Crystal; Space group; Method; Sunlight absorbed by an opaque piece [%]; Daylight through a 10 nm film [%]; Width of hyperbolic range [eV]; Mean interband ε2 from 800 to 2500 nm
ordered Sr0.75Ca0.25Si2; R32, no. 155; r²SCAN; 52; 18; 0.00; 5.3
Ti3Ni4P4; Pm, no. 6; r²SCAN; 46; 22; 0.00; 35
Rb2BaBi2O7; I4/mmm, no. 139; r²SCAN; 85; 83; 0.00; 2.7
BaIn2As2; P63/mmc; r²SCAN+rVV10; 62; 33; 0.00; 1.6